RPBE//r2SCAN+rVV10 gives the reaction NH3 → NH2* + H* (dissociative adsorption) on β-Ga₂O₃(010) without adsorbates (surface cell area 1.37 nm²) (remark: not checked against measurements) an adsorption energy before reaction (negative if bound) of -1.31 eV, a reaction energy (from the separated reactants to the product) of -1.75 eV and a reaction energy (from the separated reactants to the product, at the best site found) of -2.02 eV.
RPBE ΔSCF on r2SCAN+rVV10 geometries gives a Mo atom (in ClMoO2; bonded to 2 O and Cl, and to Ni of the surface) of the adsorbed product of the step MoO2Cl2 → MoO2Cl* + Cl* on bare Ni(111) (coverage 1.20 per nm²) (remark: not checked against measurements; the product may have lower forms; less sure for a transition metal in a compound) a core-level Mo 3d5/2 binding-energy shift (relative to Mo bonded to 2 O and 2 Cl in gaseous MoO2Cl2, after adding the adsorbate-free surface's work function) of -4.89 eV.
DFT-r2SCAN predicts that Al₃Sc in Pm-3m (L12 structure, equal triaxial tension) (remark: not checked against measurements; approximate; only a few wavevectors were tested) has a true stress at the first instability (by a soft phonon) of 14.9 GPa and an engineering mean linear strain at the first instability of 11.1 %.
r2SCAN+rVV10 predicts that the band of the Hf-Cl stretch of Cl bonded to Hf (one mode per cell) at the reacting site after the step O-H* + O-HfCl3* → (O)2HfCl2* + HCl (earlier: HfCl4 binds at O-H and loses Cl as HCl; one surface proton had also moved) on hydroxylated (001) face of monoclinic-phase HfO₂ with bridge-bonded OH at an areal density of 7.6 nm⁻² (1.1 nm² supercell) (remark: the product may have lower forms; less sure, as it couples to atoms that were held) has a share of the named motion in the band of 75 %.